First-principles data

When rhombohedral GeNS3 in R-3 is calculated with LDA (remark: doubtful), the density of states within about 0.2 eV of the Fermi level is 0.224 states/eV per atom. We ran GGA-PBEsol on rhombohedral Cu3S2Se in R3m and found that its density of states within about 0.2 eV of the Fermi level is 0.754 states/eV per atom, its shear modulus (Hill average) is 16.09 GPa, its Young's modulus (Hill average) is 45.56 GPa, its elastic constant C11 is 102.2 GPa, its elastic constant C12 is 78.29 GPa and its elastic constant C13 is 78.30 GPa. We ran HSE on rhombohedral IrCo2NiAl4 in R-3m and found that its density of states within about 0.2 eV of the Fermi level is 0.193 states/eV per atom, its spin polarisation near the Fermi level is 1.18 % and its largest spin moment on one atom is 1.407 μB. When cubic TaC (+1.6% [110] uniaxial strain, lateral dimensions fixed) is calculated with LDA, the density of states within about 0.2 eV of the Fermi level is 0.319 states/eV per atom and the mean Fermi velocity is 9.375 10⁵ m/s.